We ran PBEsol on HSE06 geometries on an O vacancy (charge 0; 3.9 Å into the amorphous SiO2 from the interface; nearest its centre are Si at 1.2 Å, Si at 1.2 Å and O at 2.4 Å) in a stack of SiO2/Si(001) stack (remark: atoms' shifts narrowly missed their lab check; one small model of the interface) and found that its defect-induced Si 2p core-level binding energy shift (initial-state approximation, single atom at 4.0 Å from the defect centre, higher-valued of 2 groups there) is 0.08 eV.